Formula, Symmetry, System, Method, Remark, Result
zinc-blende SiGe, F-43m, "Pt on Si's site, an ordered alloy, charge +1, spin 1/2, about C3v symmetry, nucleus: Si with 4 Ge at 2.40 Å, 7.8 Å from the atom with the most spin, mean of 3 alike", r2SCAN on HSE06 geometries, sensitive to the k-mesh, ∫(ρ↑ − ρ↓) dV over the atom's Voronoi cell 0.013 electrons
dimerized Ge(100)-(2×1) with one terminal Ge-H bond per dimer atom, -, "etch step (*Ge)2(*GeH)GeF + HF(g) → (*Ge)2GeF2 + *GeH2 (HF breaking the Ge-Ge dimer bond), 1.28 nm² cell", transition-state theory on RPBE//r2SCAN+rVV10, r2SCAN+rVV10 missed its lab check on barriers, base-10 logarithm of the first-order rate constant in s⁻¹ for reaction of the adsorbed reactant at 25 °C -9.5; base-10 logarithm of the first-order rate constant in s⁻¹ for reaction of the adsorbed reactant at 250 °C 0.0